Calculated properties

* AlN(10-10), with one OH on each top Al and one H on each top N, etch step *Al + *NH + HCl(g) + H2O(g) → *Al-Cl + *NH-H + H2O(g) (HCl splitting its H-Cl bond over Al and NH, with H2O as the proton's relay), 0.93 nm² cell: RPBE//r2SCAN+rVV10 (remark: not checked against measurements; a higher saddle may lie on the way; a lower path may exist; the saddle covers only a later part of the step; the surface is metastable, as it has a lower form) energy barrier from the adsorbed reactants to the transition state 2.71 eV, barrier height relative to the separated reactants 2.57 eV
* SiO₂(101) surface (α-cristobalite) bearing 4.9 OH/nm² as single silanols, reaction O-H* + O-WF5* → (O)2WF4* + HF (later ligand exchange; following O-H* + WF6 → O-WF5* + HF; the grafted W is bonded to one O of the surface), 1.63 nm² cell: r2SCAN+rVV10 (remark: this method missed its lab check on barriers) activation energy 1.22 eV, backward barrier from the adsorbed products 0.39 eV
* Ge(111) with a monolayer of H (one on each outermost Ge atom), etch step (*Ge)Ge(OH)3 + HCl(g) → *GeH + GeCl(OH)3(g) (HCl breaking the last Ge-Ge back bond), 1.25 nm² cell: HSE06-D3(BJ)//r2SCAN+rVV10 with a ωB97M-V cluster correction (remark: r2SCAN+rVV10 missed its lab check on barriers) energy barrier from the adsorbed reactants to the transition state 1.78 eV, barrier height relative to the separated reactants 1.41 eV, backward barrier from the surface-bound products 1.64 eV
* otherwise clean GaAs(110) surface, reaction H* + H* → H2(g) (recombinative desorption) at two top atoms that face each other across a trough (Ga-H and As-H), 1.35 nm² cell: r2SCAN+rVV10 (remark: this method missed its lab check on barriers) activation energy 0.66 eV, backward barrier from the adsorbed products 0.95 eV
* uncovered Ta(110) surface, reaction SiH3(NiPr2) → SiH3* + NiPr2* (dissociative adsorption), 1.23 nm² cell: RPBE//r2SCAN+rVV10 (remark: r2SCAN+rVV10 missed its lab check on barriers; a barrierless path may exist; a lower path may exist) activation barrier from the adsorbed state 0.20 eV, transition state energy with respect to the isolated reactants -0.61 eV
* hydroxylated m-ZrO₂(001) (7.5 bridging OH nm⁻²), reaction O-H* + WF6 → O-WF5* + HF (first ligand exchange), 1.07 nm² cell: RPBE//r2SCAN+rVV10 (remark: r2SCAN+rVV10 missed its lab check on barriers) E_a (from the adsorbed state) 1.04 eV, E_TS relative to the separated reactants 1.32 eV, backward activation energy from the adsorbed product complex 1.45 eV, overall barrier height including desorption, max(E_j − E_i) over all states i and later states j 1.32 eV
* a-Ta₂O₅ surface with OH coverage of 4.7 nm⁻², etch step *Ta + *OH + HBr(g) → *Ta-Br + H2O(g) (HBr turning OH into H2O), at a site with one Ta that starts bonded to O at 1.86, O at 1.90, O at 1.93, O at 1.97, O at 2.16 and O at 2.17 Å, 1.27 nm² cell: r2SCAN+rVV10 (remark: not checked against measurements; a barrierless path may exist; a higher saddle may lie on the way; one patch of a glass that a learned potential made; the saddle covers only a later part of the step; the surface is metastable, as it has a lower form) kinetic barrier from the starting point of the reaction pathway 0.42 eV, barrier height relative to the separated reactants -0.43 eV
* borophosphosilicate glass (BPSG) with 3 B and 2 P atoms per 14 Si atoms (Si₂₈B₆P₄O₇₅ cell), reaction Si-O + H2S → Si-SH + H-O of one molecule with one Si-O bond, at one 1.66 Å bond picked for a low transition state, with the attacked Si bonded to 4 O, and the leaving O to 1 P and 1 Si at an angle of 123° to the bond: r2SCAN on r2SCAN+rVV10 geometries (remark: barely checked against measurements; the glass is a bond-switching model; other bonds change too; probably about 0.2 eV too low, to judge by coupled cluster on molecules) energy barrier relative to the most stable pre-reaction complex at the bond 1.23 eV
* Si(111), with one H on each top Si atom, etch step (*Si)GeH2Cl + H2O(g) → *SiH + GeH2Cl(OH)(g) (H2O breaking the last Ge-Si back bond), 1.15 nm² cell: RPBE//r2SCAN+rVV10 (remark: r2SCAN+rVV10 missed its lab check on barriers; a lower path may exist) energy barrier from the adsorbed reactants to the transition state 1.76 eV, barrier height relative to the separated reactants 1.72 eV, backward barrier from the surface-bound products 1.64 eV
* amorphous-phase Al₃O₃N, reaction Al-O + NH3 → Al-NH2 + H-O of one molecule with one Al-O bond, at one 1.78 Å bond picked for a low transition state and for a low product, with the attacked Al bonded to 4 O and 1 N, and the leaving O to 3 Al at angles of 131° and 134° to the bond: r2SCAN on r2SCAN+rVV10 geometries (remark: barely checked against measurements; a learned potential made the glass; other bonds change too; probably about 0.2 eV too low, to judge by coupled cluster on molecules; the search is unsure in glasses with a metal; includes the molecule's move from another atom, where it may react more easily; the attacked bond doesn't fully break) energy barrier relative to the most stable pre-reaction complex at the bond 0.72 eV
* clean InAs(001)-β2(2×4), reaction GaCl3(g) → GaCl2* + Cl* (dissociative adsorption; GaCl2 goes to the As atom and Cl to the In atom) at a threefold atom at the trench's edge and the dimer atom that it bears (bare In and bare As), 2.96 nm² cell: RPBE//r2SCAN+rVV10 (remark: r2SCAN+rVV10 missed its lab check on barriers; a lower path may exist) activation barrier from the adsorbed state 0.63 eV, transition state energy with respect to the isolated reactants -0.12 eV, activation energy for the back reaction 0.06 eV
* otherwise H-saturated diamond(001)-2×1 slab, reaction PH3(g) → PH2* + H* (dissociative adsorption) at the two atoms of one dimer (bare C and bare C), 1.01 nm² cell: r2SCAN+rVV10 (remark: this method missed its lab check on barriers; a lower path may exist) activation barrier from the adsorbed state 0.24 eV, transition state energy with respect to the isolated reactants 0.01 eV, activation energy for the back reaction 3.21 eV, energetic span δE, max(E_j − E_i) with state j after state i 0.24 eV
* amorphous Si3N4 with 4.3 NH2 and 4.3 NH per nm², reaction NH2* + H2S → SH* + NH3 (surface group's replacement), 1.16 nm² cell: r2SCAN+rVV10 (remark: not checked against measurements; a higher saddle may lie on the way; its edge-sharing tetrahedra may be unusually reactive; one patch of a glass that a learned potential made) E_a (from the adsorbed state) 0.97 eV, E_TS relative to the separated reactants 0.43 eV
* ZrF₄(1̄11) in the β phase, ligand transfer F* + B(CH3)3 → CH3* + BF(CH3)2, which hands CH3 to a top Zr atom (originally bonded to 6 F), 1.80 nm² cell: rev-vdW-DF2//r2SCAN+rVV10 (remark: r2SCAN+rVV10 missed its lab check on barriers; a lower path may exist) intrinsic activation energy (relative to the adsorbed reactant) 1.06 eV, TS energy relative to separated reactants 0.80 eV, backward barrier from the adsorbed product state 0.23 eV, highest overall barrier between any state and a later state, with the desorption step counted 1.14 eV
* otherwise clean GaN(101̄0) with one Sc atom in the nearest like top site that isn't bonded to the site, reaction NH3(g) + CH3* → NH2* + CH4(g) (exchange with a surface group; the molecule's H atom bonds to the surface group's C atom, and the rest of the molecule stays on the surface) at a surface Ga atom, a neighbouring N bears H, 1.32 nm² cell: ωB97M-V//r2SCAN+rVV10 (remark: not checked against measurements; the barrier may be largely the molecule's release from another site) activation barrier from the adsorbed state 1.63 eV, transition state energy with respect to the isolated reactants 0.05 eV, backward barrier from the adsorbed products 1.61 eV
* α-AlF3(01-12) at its sixfold site, ligand transfer F* + HI → I* + HF, which hands I to a top Al atom (originally bonded to 6 F), 1.92 nm² cell: HSE06-D3(BJ)//r2SCAN+rVV10 (remark: r2SCAN+rVV10 missed its lab check on barriers; a higher saddle may lie on the way; the barrier may be largely the molecule's release from another site) intrinsic activation energy (relative to the adsorbed reactant) 1.15 eV, TS energy relative to separated reactants 0.34 eV, backward barrier from the adsorbed product state 1.42 eV, highest overall barrier between any state and a later state, with the desorption step counted 1.39 eV